formula  case  theory  remark  Bader charge of the O atom [e]
TiN(001)/m-ZrO2(010)/TiN(001) stack with 5.5 excess O nm⁻² and an interstitial O  2.4 Å inside the electrode from interface 1, 9.2×10¹³ per cm²  PBEsol  one site in one model; the defect moves or rebonds away from this site  -1.33